{"formula": "AgAl2Te4", "sg": "P-42m", "case": "neutral Te interstitial, 28-atom cell", "xc": "mBEEF", "density of states within about 0.4 eV of the Fermi level [states/eV per atom]": 0.306}
{"formula": "Ca2Ni4AlSi3", "sg": "P-4m2", "case": "neutral point defect Si_Ni (site 1 of 3), 30-atom cell", "xc": "HSE06", "density of states within about 0.4 eV of the Fermi level [states/eV per atom]": 0.399}
{"formula": "LaPdTl", "sg": "P31m", "case": "point defect Hg_Tl, 1 in 9", "xc": "r2SCAN+rVV10", "density of states within about 0.4 eV of the Fermi level [states/eV per atom]": 0.619}
{"formula": "Ag6Cu", "sg": "I4/mmm", "case": "point defect Au_Ag (site 1 of 3), 1 in 30", "xc": "LDA", "density of states within about 0.4 eV of the Fermi level [states/eV per atom]": 0.273}